{"formula": "triclinic CsSc3In3(NO2)F20", "sg": "P-1", "xc": "r2SCAN", "E_f [eV atom⁻¹]": -3.10}
{"formula": "rhombohedral Zr2Mn3Ga", "sg": "R-3m", "xc": "r2SCAN", "calculated density [g/cm³]": 6.86, "ΔE vs. competing phases [meV per atom]": 23, "E_coh per atom [eV atom⁻¹]": 4.29, "total DOS at the Fermi energy [per eV per atom]": 0.71}
{"formula": "NaFe5O8", "sg": "Cm", "xc": "r2SCAN+U", "calculated density [g/cm³]": 4.61, "ΔE vs. competing phases [meV per atom]": 33}
{"formula": "orthorhombic Co3Ga2Ge", "sg": "Cmmm", "case": "(131)-oriented surface", "xc": "r2SCAN", "E_surf [J m⁻²]": 1.34}
{"formula": "NiPdO3", "sg": "R-3", "case": "start: r²SCAN", "xc": "DFT (r2SCAN)", "band gap of the r2SCAN starting point for G0W0 [eV]": 1.40}
{"formula": "triclinic Ba4Zn3Fe2Si3O16", "sg": "P1", "xc": "HSE06", "calculated minimum direct band gap [eV]": 3.83, "calculated density [g/cm³]": 4.74, "ΔE vs. competing phases [meV per atom]": 30}
{"formula": "triclinic TiNb2O5", "sg": "P1", "xc": "r2SCAN+U", "calculated density [g/cm³]": 5.47, "ΔE vs. competing phases [meV per atom]": 35}
{"formula": "cubic Sr3PbTe4", "sg": "Pm-3m", "xc": "HSE06", "calculated E_gap [eV]": 1.84}
{"formula": "orthorhombic Sr5ZnP4", "sg": "Pmmn", "case": "spin-unpolarized", "xc": "r2SCAN", "volume [Å³/atom]": 28.0}
{"formula": "Cu2PtO4", "sg": "C2/m", "xc": "r2SCAN+U", "remark": "not an altermagnet, but too close in energy to one to be ranked", "current spin polarization P (maximized over direction) [%]": 0.00, "largest altermagnetic band splitting [eV]": 0.00, "average altermagnetic (AM) splitting of opposite-spin bands [eV]": 0.000}
{"formula": "orthorhombic PrEuTiO4", "sg": "Pca2_1", "xc": "r2SCAN+U", "remark": "4f moments left out; the magnetic order is undecided", "net spin moment [μB per atom]": 1.14}
{"formula": "orthorhombic SrCu3O4", "sg": "Cmmm", "xc": "r2SCAN+U", "calculated minimum direct band gap [eV]": 1.55}